Simulation summary

HoAuAl (Pnma); r²SCAN; formation energy per atom: -0.9 eV/atom
orthorhombic SrNiIn3 (Pnma); r²SCAN; formation energy per atom: -0.4 eV/atom